We ran r2SCAN on Na4Pt3 [P6/mmm] and found that its real part of the dielectric function at 633 nm is -5.2 and its imaginary permittivity ε″ at 633 nm is 7.2.
When AcZnSnH [P3m1] is calculated with r2SCAN, the hole eff. mass (ab plane) is 0.11 m₀ and the hole mass parallel to the c-axis is 0.43 m₀.
We ran r2SCAN on Pd2PtB [Pmmn] and found that its L* (CIELAB colour) is 81, its CIELAB a* is 0.00, its yellowness (b*) is 7 and its metric chroma C*_ab is 7.
We ran HSE06 on YbTaO4 [C2/c] and found that its theoretical lowest direct bandgap is 4.63 eV.
We ran r2SCAN on Sc2RuCu [P4/mmm] and found that its volume-normalized absorption cross section of a small nanosphere in water (400–700 nm) is 17 μm²/μm³ and its volume-normalized absorption cross section of a small nanosphere in water (700–1350 nm) is 7.4 μm²/μm³.
When MnInBr2Cl [P21/m] is calculated with r2SCAN+U+rVV10, the mean Mn Bader volume is 12.1 Å3, the mean In Bader volume is 31.0 Å3, the mean Br Bader volume is 34.1 Å3 and the mean Cl Bader volume is 29.7 Å3.
We ran r2SCAN on MgNbO3F [C2/m] and found that its stiffness coefficient c11 is 174 GPa, its stiffness coefficient c12 is 88.2 GPa, its stiffness coefficient c13 is 62.1 GPa, its stiffness coefficient c22 is 239 GPa, its stiffness coefficient c23 is 74.5 GPa and its stiffness coefficient c33 is 236 GPa.
When V2CrFe [Fm-3m] is calculated with r2SCAN, the vanadium site moment is -1.47 Bohr magnetons, the chromium site moment is 1.80 Bohr magnetons and the iron site moment is 2.32 Bohr magnetons.
When Sr4AuBi2Sb2 [C2/m] is calculated with r2SCAN+rVV10, the stiffness coefficient c46 is -6.4 GPa.
We ran r2SCAN on HfTa2Cr8Al [P3m1] and found that its Al NQCC (absolute value) is 0.378 MHz and its highest ν_NQR(Al) is 0.113 MHz.
We ran r2SCAN+rVV10 on WOTe7Br5 [Pcca] and found that its magnitude of the W spin magnetic moment with spin-orbit coupling is 0.29 Bohr magnetons.
When CaCo5As3 [Cmcm] is calculated with r2SCAN, the average Bader charge of Ca is 1.43 e, the average Bader charge of Co is 0.07 e and the average Bader charge of As is -0.60 e.